Computed values

triclinic GeO2 (P1, #1) was studied in DFT-PBEsol, where its density ρ equals 2.963 g cm⁻³, its nearest-neighbor distance averaged over all atoms equals 1.748 Å, its unit cell dimension a equals 5.157 Å, its cell parameter along the b axis equals 7.440 Å, its c lattice constant equals 7.446 Å and its mean bond length between the Ge site and its 4 nearest neighbours equals 1.754 Å. When GeO2 (α, tetragonal, P42/mnm) is measured, the density is 6.239 g/cm³ (293 K). Within DFT-PBEsol, rhombohedral RuNi2Cu intermetallic (R3m, #160) is found to have a density ρ of 10.14 g cm⁻³, a nearest-neighbor distance averaged over all atoms of 2.475 Å, a unit cell dimension a of 2.554 Å, a c lattice constant of 24.54 Å and a mean bond length between the Ru site and its 12 nearest neighbours of 2.564 Å.